Simulation summary

[PBEsol] SrPb2C3O9 (C2) (remark: doubtful: the cell and its end members may not have kept one structure): mixing energy relative to PbCO₃ and SrCO₃ in the R32 structure = -3.096 meV/atom